DFT results

NH₃-facilitated water attack on cluster-modeled TiO₂ (Ti(OH)₃-OTi(OH)₃) with Ti-O bond rupture in an aqueous medium, 1 M etchant, +3 explicit H2O, hydrolytic cleavage by LC-ωPBE-D3(BJ)/SMD//B3LYP-D4 (remark: this method missed its lab check; includes the metal's uptake of water; the metal may hold too few waters; forms with a further bridge, which can be much lower, were left out) -> Gibbs energy of the reactant complex relative to the separated reactants (25 °C) -11.3 kJ/mol, Gibbs energy of the transition state relative to the separated reactants (Ti-O breaks, 25 °C) 30.1 kJ/mol, Gibbs energy of the product complex relative to the separated reactants (25 °C) 10.4 kJ/mol
amorphous In-Zn-O with In:Zn = 1:2, O atom (bonded to 2 In and 2 Zn; 2.76 Å from the defect) at interstitial H (charge -1; as H on metal; nearest metals Zn at 1.6 Å, In at 2.0 Å, Zn at 2.3 Å, Zn at 2.8 Å and In at 3.3 Å) by r²SCAN (remark: not checked against measurements; a learned potential made the glass; usually not the lowest form at this charge; without the cell's charged background, about 0.2 eV higher per unit of positive charge; with the core hole its sign may differ) -> initial-state O 1s binding-energy shift (relative to its element's mean in the defect-free film) -0.15 eV, initial-state O 1s binding-energy shift (relative to the same atom without the defect) 0.06 eV
O on N's site in a stack of amorphous ZrO2 between TiN(001) electrodes with 5.2 more O per nm², 4.3 Å inside the electrode from interface 1, at a site bonded to 6 Ti, 8.6×10¹³ per cm² by LAK (remark: one site in one model; only its sign was checked against measurements) -> shift of the electron barrier (positive if the effective work function rises) -0.01 eV
(Zn, Zr)-codoped w-AlN with Zn on 8.33% and Zr on 8.33% of cation sites, (0001) layer biaxially strained by +2%, one Al₄₀Zn₄Zr₄N₄₈ quasirandom cell, no configurational averaging by r2SCAN+rVV10 -> effective coordination number of N 3.9, mean bond length of N 1.931 Å
Cl-covered Si(111), reaction GeH4(g) + Cl* → GeH3* + HCl(g) (exchange with a surface group; the two bonds swap partners) at a surface Si atom, 1.15 nm² cell by transition-state theory on RPBE//r2SCAN+rVV10 (remark: not checked against measurements) -> log10 of the rate of crossing the barrier in s⁻¹ (from the gas at 1 Torr, per free site, 400 °C) -27.2, log10 of the rate of crossing the barrier in s⁻¹ (from the gas at 1 Torr, per free site, 600 °C) -20.2, log10 of the rate of crossing the barrier in s⁻¹ (from the gas at 1 Torr, per free site, 800 °C) -15.7, log10 of the rate of crossing the barrier in s⁻¹ (from the gas at 1 Torr, per free site, 1000 °C) -12.7
unsupported r-HfO₂(111) film (R3, 5 cation layers), indexed on a 5.1 × 5.1 × 5.1 Å cell, with 4 H2O taken up on each face per 44 Å² cell, faces named by its polarization as cut by r2SCAN on r2SCAN+rVV10 geometries (remark: not checked against measurements) -> energy of the crystal that it was cut from relative to the bulk monoclinic (P21/c) phase 203.7 meV per cation
P21/c HfO₂ with 6.25% of the cations replaced by Gd, charge-balanced by O vacancies at 1.56% site concentration, on a (111) polar-phase template at +3% epitaxial strain, in its own energetically favored orientation, one Hf₃₀Gd₂O₆₃ quasirandom configuration by GGA-PBEsol (remark: not checked against measurements) -> mean static permittivity (at fixed strain) 19.2, static permittivity normal to the film (at fixed strain, with its long axis at about 55° to the film's normal, its twofold axis at about 55° to the film's normal and the normal within its obtuse angle) 19.3, mean optical permittivity 5.00, lowest principal static permittivity (at fixed strain) 15.8, middle principal static permittivity (at fixed strain) 20.2, highest principal static permittivity (at fixed strain) 21.6
gaseous CuCl(OH2), name: aquachlorocopper by ωB97M-V//ωB97X-D3(BJ) (remark: not checked against measurements; the double hybrid and the other functionals disagree) -> adiabatic ionization energy 9.03 eV
adsorbate-free Ru (0001) facet, Cl atom (bonded to 3 Ru of the surface; one of 3 alike) of the adsorbed product of the step TiCl2* → TiCl* + Cl* (earlier: TiCl4 dissociates at its bond to Cl, then the fragment gives Cl to the face), at a coverage of 0.99/nm² by PBEsol ΔSCF on r2SCAN+rVV10 geometries (remark: not checked against measurements; the product may have lower forms) -> core-level Cl 2p3/2 binding-energy shift (relative to Cl bonded to Ti in gaseous TiCl4, after adding the adsorbate-free surface's work function) -1.86 eV
antipolar orthorhombic (Pbca) ZrO2, clamped to the polar phase's (111) plane at -2% biaxial strain, in its own lowest orientation by HSE06 on r2SCAN+rVV10 geometries (remark: not checked against measurements) -> calculated band gap 5.53 eV
splitting of chemisorbed CH₂NCH into adsorbed CHNCH and a hydrogen adatom on Si-terminated CoSi₂(111) by r2SCAN+rVV10//rev-vdW-DF2 (remark: not checked against measurements) -> reaction energy (each species adsorbed separately) 0.10 eV
MoO2Cl2 adsorbed on bare wurtzite ZnO(10-10), coverage 0.75 per nm², intact by HSE06-D3//r2SCAN+rVV10 (remark: not checked against measurements; partly dissociated, with a bond stretched by over 18%; at best metastable, as a reacted form is lower in r2SCAN+rVV10) -> adsorption energy (negative if bound) -2.92 eV
Rh (Fm-3m), O-O pair (interstitial O), 108-site supercell, 2.23 Å apart, sharing 2 host neighbours, each O beside 4 Rh by RPBE on rescaled r2SCAN geometries (remark: not checked against measurements; the interaction reaches far, so further shells and periodic images may matter) -> binding energy (positive if they attract) -0.189 eV
Hf₀.₅Zr₀.₅O₂:Ti (Pca2₁, Ti on 6.25% of cation sites), stress-free cell, one SQS of composition Hf₁₅Zr₁₅Ti₂O₆₄, uniform +P to -P reversal, polar ↔ spacer layers by r2SCAN+rVV10 -> mean travel of the anions relative to the cations 0.565 Å, effective charge of an anion over its travel -1.96 e
amorphous SiO2 with 4.1 OH per nm², reaction O-SiH3* + H2O → O-SiH2(OH)* + H2 (co-reactant's ligand exchange; following O-H* + SiH3(NiPr2) → O-SiH3* + HNiPr2; the grafted Si is bonded to one O of the surface), 1.45 nm² cell by r2SCAN+rVV10 (remark: one patch of a glass that a learned potential made) -> zero-point correction to the activation barrier (from the adsorbed state) -0.08 eV, zero-point correction to the transition-state energy (relative to the separated reactants) 0.02 eV, zero-point correction to the adsorption energy before reaction 0.11 eV, zero-point correction to the reaction energy (from the separated reactants to the separated products) -0.08 eV
formation of Ir(CH₂CHCH₂)* and CH₃CHCH₂* from Ir(CH₂CHCH₂)₂* and H* on the Si-terminated (011) facet of IrSi (unit cell with b < a < c) by optB88-vdW//rev-vdW-DF2 (remark: this method puts whole depositions too far uphill) -> reaction energy (each species adsorbed separately) -0.51 eV
ZnInGaO4 (R3m), W on Ga's site by r2SCAN with HSE06 band edges (remark: a further charge may be stable) -> highest stable charge 3 e, lowest stable charge 1 e
cubic iridium (Fm3̄m, #225), freestanding (111) thin film (t = 0.22 nm), 1-atomic-layer slab, [12̄1] transport direction, 300 K by PBEsol on rescaled r2SCAN geometries (remark: not checked against measurements; the relaxation wasn't fully converged) -> ballistic conductance per width 10.0 G₀/nm, ballistic conductance per cross-sectional area 3.51 ×10¹⁵ S/m², ratio to the bulk's ballistic conductance per area 1.73, ratio to the bulk's conductivity (at the same constant relaxation time) 1.59, share of the ballistic conductance in the majority spin channel 34 %
rutile tin dioxide, W–vacancy defect pair (W_Sn–V_Sn), in the energetically most favorable arrangement on its migration route by r²SCAN (remark: not checked against measurements) -> lowest principal value of the elastic dipole (positive if it expands the crystal) (charge -2, Fermi level at the valence band top) -1.3 eV, middle principal value of the elastic dipole (positive if it expands the crystal) (charge -2, Fermi level at the valence band top) 3.1 eV, highest principal value of the elastic dipole (positive if it expands the crystal) (charge -2, Fermi level at the valence band top) 7.7 eV
hcp cobalt (P6₃/mmc, #194), substitutional P (P_Co) by GGA-PBEsol -> local moment on the solute -0.1 μB, change in the total moment from the defect -3.2 μB
wurtzite AlN (P63mc), Ga on Al's site next to a vacancy of N, in its lowest form at each charge by DD-r2SCAN (remark: not checked against measurements) -> transition level above valence band (+1/0) 4.58 eV, pressure coefficient of the transition level's height above the valence band (+1/0) 1 meV/GPa, pressure coefficient of the transition level's depth below the conduction band (+1/0) 43 meV/GPa
fluorosilicate glass (SiOF) with 7% F (modelled as Si36F8O68), one H2O molecule, at one cell's bottleneck, in a ring of 7 Si and 7 O atoms, centred 2.08 Å from the nearest atom of the undisturbed glass, closest contact H to O 2.17 Å, at the transition state by r2SCAN+rVV10 (remark: the glass is a bond-switching model; one of the path's saddles is unconfirmed, so the barrier may be too low) -> harmonic wavenumber of the guest with the glass held still (7th highest mode) 250 cm-1, harmonic wavenumber of the guest with the glass held still (8th highest mode) 210 cm-1
gas-phase reaction H2O + cyclo[CH2SiH2CH2SiH2] → CH3SiH2CH2SiH2OH, second reactant: a molecular model of a carbosilane ring of two Si; surface modeled: a low-k organosilicate by CCSD(T)//ωB97X-D3(BJ) (remark: not checked against measurements) -> reaction enthalpy at 298 K -173.4 kJ/mol
Si(001)-(2×1):H surface, apart from the reacting sites, reaction Ge2H6(g) → GeH3* + GeH3* (dissociative adsorption; GeH3 goes to the Si atom and GeH3 to the Sb atom) at the two atoms of one dimer (bare Si and bare Sb), 2.36 nm² supercell by RPBE//r2SCAN+rVV10 (remark: not checked against measurements; other bonds change too; the surface rearranged as it relaxed) -> reaction energy (from the separated reactants to the product) 0.19 eV